According to MS0, Mo2Ta2W (010) (Fmm2) (9.1 Å film) has a WF of 4.7 eV. According to GGA-PBEsol, L10 IrTa (110) (8.1 Å film) has a WF of 4.8 eV. According to r²SCAN, PPtTm (11-20) (P-6m2) (4.1 Å film) has a WF of 4.1 eV. At the HSE12s level, Ga4Rh5Ti (110) (P4/mmm) (4.2 Å film) shows a WF of 4.5 eV. At the r²SCAN level, Ga2MgTi2 (100) (P4/mbm) (6.9 Å film) shows a WF of 3.8 eV. At the SG4 level, the (010) surface of Pt3S2Se2Te2 (Cm) (7.7 Å film) shows a WF of 5.0 eV. At the vdW-DF2 level, the (010) surface of TiSi (Cmcm) (4.7 Å film) shows a WF of 4.1 eV. At the GGA-PBEsol level, Ge4La2PdRh (110) (Amm2) (6.2 Å film) shows a WF of 3.9 eV.